Simulation summary

| Crystal | Case | Method | Remark | Removal energy (at the easiest site found, with any ligands taken from the surface) [eV] |
|---|---|---|---|---|
| HF/Si(100) at a coverage of 6.8 HF per nm², starting from the clean p(2×2) buckled-dimer surface | removal of one surface atom as SiF2(g), 1.18 nm² surface cell | r²SCAN+rVV10 | not checked against measurements; a rebuilt layer, which a real surface needn't reach; an upper bound | 2.40 |